Computed values

formula; space group; method; result
Y2PdPt3In2; P3m1; r2SCAN meta-GGA; "interband ε2 (0.5 eV) 95; interband ε2 (0.75 eV) 48; interband ε2 (1 eV) 26; interband ε2 (1.25 eV) 23; interband ε2 (1.5 eV) 14; interband ε2 (2 eV) 11"
TlZnInCl4; P2_1/m; r2SCAN+rVV10; electron effective mass 0.56 electron masses